{"formula": "an SnS-type monolayer of PbSnS2 (Sn and S above, Pb and S below)", "case": "relaxed from a polar start", "xc": "DFT-r2SCAN", "remark": "not checked against measurements", "cation effective charge over the full polar displacement [e]": 4.3}